Q: What does r²SCAN+SOC give for C14 HfAl2 (remark: The undoped crystal's own electrons and holes change the coefficient by 10 μV/K or more up to 10²¹ per cm³ at 300 K, up to 10²¹ at 600 K and up to 10²¹ at 900 K, and the second set's often at heavier doping and lower temperature too. Those values, of which some even have their sign reversed, hang on the overlap, and on giving electrons and holes the same relaxation time. HSE06 gives these bands no gap)?
A: The n_i at room temperature is 5e+20 cm⁻³, the n_i at 600 K is 7.2e+20 cm⁻³ and the n_i at 900 K is 9.8e+20 cm⁻³.